Calculated properties

According to MACE-MPA-0 (machine-learned potential), W4CoAl7 [Imm2] has a bulk modulus B_0 of 152 GPa. According to GGA-PBE, ordered TiGa0.25Al0.75 [Pmmm] has a bulk modulus B_0 of 115 GPa. According to PET-OMAD-S+D3(BJ) (machine-learned potential), BiSbS3 [R3m] has a bulk modulus B_0 of 46 GPa. At the SevenNet-0 (machine-learned potential) level, TiNbO4 [P21] shows a bulk modulus B_0 of 100 GPa. According to GFN1-xTB (tight binding), B3SbP4 [P-4m2] has a bulk modulus B_0 of 143 GPa. According to SevenNet-0 (machine-learned potential), Ta5TiC6 [C2/m] has a bulk modulus B_0 of 299 GPa. According to r²SCAN, B1 ScAs has a bulk modulus B_0 of 92 GPa. At the BLYP level, YF3 [Pm-3m] shows a bulk modulus B_0 of 78 GPa.